Simulation summary

We ran r²SCAN on tetragonal Mg2Mo4NiRh5 [I4/mmm, no. 139] ((001) in-plane biaxial strain of +2%, no out-of-plane cell relaxation) and found that its mean density of states in a window of roughly ±0.4 eV centred on E_F is 0.698 states/eV per atom and its mean in-plane stress (negative in compression) is 8.866 GPa.

We ran GGA-PBEsol on tetragonal Mn2CoPd9 [I4/mmm, no. 139] (ordering with I4/mmm symmetry, 56% of pairs unlike) and found that its mean density of states in a window of roughly ±0.4 eV centred on E_F is 1.053 states/eV per atom, its spin polarisation near the Fermi level is -22.83 %, its largest atomic spin magnetic moment is 3.830 μB and its configurational energy (P4/mmm ordering taken as zero) is 1.813 meV atom⁻¹.

We ran GGA-PBEsol on WTaCo8Al2 [P3m1] and found that its mean density of states in a window of roughly ±0.4 eV centred on E_F is 1.249 states/eV per atom, its spin polarisation near the Fermi level is -8.65 % and its largest atomic spin magnetic moment is 0.786 μB.

We ran HISS on Co5CuTi6 [Cmmm] (on the lattice of Co5CuAl6) and found that its mean density of states in a window of roughly ±0.4 eV centred on E_F is 0.667 states/eV per atom.

We ran GGA-PBEsol on triclinic Sb4As2SeS2 [P-1, no. 2] (C2/m configuration) and found that its mean density of states in a window of roughly ±0.4 eV centred on E_F is 0.204 states/eV per atom.

When rhombohedral Cu3Bi [R-3m, no. 166] is calculated with OFR2, the mean density of states in a window of roughly ±0.4 eV centred on E_F is 0.337 states/eV per atom.

We ran GAM on tetragonal ScZr3Cu4 [P4/mmm, no. 123] and found that its mean density of states in a window of roughly ±0.4 eV centred on E_F is 1.159 states/eV per atom.

When orthorhombic Co2BC3 [Fmmm, no. 69] is calculated with GGA-PBEsol, the mean density of states in a window of roughly ±0.4 eV centred on E_F is 0.683 states/eV per atom, the Voigt–Reuss–Hill shear modulus is 133.6 GPa, the VRH Young's modulus is 342.4 GPa, the isotropic Poisson ratio (VRH) is 0.281, the longitudinal wave velocity of the polycrystalline aggregate is 8.561 km s⁻¹ and the transverse wave speed c_T in a polycrystalline solid is 4.726 km s⁻¹.

When Hf3O5 [C2/c] (on the lattice of Ti3O5) is calculated with r²SCAN-L (remark: doubtful: the average over energy may be far from the value at the Fermi level itself, and can even change the other way), the mean density of states in a window of roughly ±0.4 eV centred on E_F is 0.263 states/eV per atom.

When Hf2C [Pnma] is calculated with GGA-PBEsol, the mean density of states in a window of roughly ±0.4 eV centred on E_F is 0.577 states/eV per atom.

We ran rev-vdW-DF2 on monoclinic Ir8Ni3 [C2/m, no. 12] (at p = 7.5 GPa) and found that its mean density of states in a window of roughly ±0.4 eV centred on E_F is 1.170 states/eV per atom.

When trigonal Ni2AuCuSn4 [P-31m, no. 162] is calculated with LDA, the mean density of states in a window of roughly ±0.4 eV centred on E_F is 0.437 states/eV per atom.

When Y4AsSb2Se [Imma] (Imma order with 46% unlike pairs) is calculated with HISS, the mean density of states in a window of roughly ±0.4 eV centred on E_F is 0.219 states/eV per atom.

We ran r²SCAN+D3(BJ) on monoclinic SnTiSe4 [C2, no. 5] and found that its mean density of states in a window of roughly ±0.4 eV centred on E_F is 0.233 states/eV per atom.

We ran rVV10 on triclinic C24H12Cl4N4O2S8 [P-1, no. 2] and found that its mean density of states in a window of roughly ±0.4 eV centred on E_F is 0.081 states/eV per atom.

We ran LDA on orthorhombic V2C [Pnma, no. 62] and found that its mean density of states in a window of roughly ±0.4 eV centred on E_F is 0.599 states/eV per atom.

We ran r²SCAN on IrNi3Ag6Al2 [P3m1] (on the lattice of IrNi3Cu6Al2) and found that its mean density of states in a window of roughly ±0.4 eV centred on E_F is 0.402 states/eV per atom.

We ran WC on tetragonal Ta8Ru3In [P4/mmm, no. 123] and found that its mean density of states in a window of roughly ±0.4 eV centred on E_F is 0.869 states/eV per atom.

When monoclinic Ru6Al4SiGe [C2/m, no. 12] (uniaxial [100] strain of +1%) is calculated with LDA, the mean density of states in a window of roughly ±0.4 eV centred on E_F is 0.576 states/eV per atom.

We ran HSE06 on orthorhombic Al6PSb5 [Pmmm, no. 47] and found that its mean density of states in a window of roughly ±0.4 eV centred on E_F is 0.395 states/eV per atom.

When CaY3Al8 [R3m] is calculated with HSE06, the mean density of states in a window of roughly ±0.4 eV centred on E_F is 0.423 states/eV per atom.

We ran HSE06+D3(BJ) on trigonal Hf3ZrSe3Te5 [P3m1, no. 156] (at p = 4 GPa) and found that its mean density of states in a window of roughly ±0.4 eV centred on E_F is 0.187 states/eV per atom.

We ran r²SCAN on cubic ordered In0.5Ga0.5Se [Fd-3m, no. 227] and found that its mean density of states in a window of roughly ±0.4 eV centred on E_F is 0.285 states/eV per atom and its configurational energy (P4/mmm ordering taken as zero) is -15.21 meV atom⁻¹.

We ran r²SCAN on Zr10Cu4InGa [Cmmm] and found that its mean density of states in a window of roughly ±0.4 eV centred on E_F is 0.834 states/eV per atom.

We ran rev-vdW-DF2 on NbRu5CoAl5 [I-4m2] (at 6 GPa) and found that its mean density of states in a window of roughly ±0.4 eV centred on E_F is 0.561 states/eV per atom.

When triclinic C12H16Cl2AuN4O2 [P-1, no. 2] ((001) biaxial strain, ε = -1.6%) is calculated with GAM (remark: doubtful: the average over energy may be far from the value at the Fermi level itself, and can even change the other way), the mean density of states in a window of roughly ±0.4 eV centred on E_F is 0.073 states/eV per atom.

When TaS2 [Fmm2] (started as Fmm2) is calculated with r²SCAN+rVV10, the mean density of states in a window of roughly ±0.4 eV centred on E_F is 0.609 states/eV per atom.

When NiAu2 [Cmmm] (Amm2 order) is calculated with r²SCAN (remark: doubtful), the mean density of states in a window of roughly ±0.4 eV centred on E_F is 1.185 states/eV per atom.

When hexagonal ReNb2WSe8 [P-6m2, no. 187] is calculated with mBEEF, the mean density of states in a window of roughly ±0.4 eV centred on E_F is 0.535 states/eV per atom.

We ran HISS on orthorhombic Mg3HfTi2Ag6 [Cmmm, no. 65] (uniaxial [100] strain of +1%) and found that its mean density of states in a window of roughly ±0.4 eV centred on E_F is 0.389 states/eV per atom, its spin polarisation near the Fermi level is 3.95 % and its largest atomic spin magnetic moment is 1.301 μB.

We ran GGA-PBEsol on tetragonal Ta5Ga3 [I4/mcm, no. 140] ((110) biaxial strain, ε = -0.8%) and found that its mean density of states in a window of roughly ±0.4 eV centred on E_F is 0.584 states/eV per atom, its total energy per atom referenced to zero strain is 2.665 meV atom⁻¹ and its mean in-plane stress (negative in compression) is -3.211 GPa.

When monoclinic In4HgSe3 [P2/c, no. 13] (in the In4HgTe3 lattice) is calculated with GGA-PBEsol, the mean density of states in a window of roughly ±0.4 eV centred on E_F is 0.351 states/eV per atom.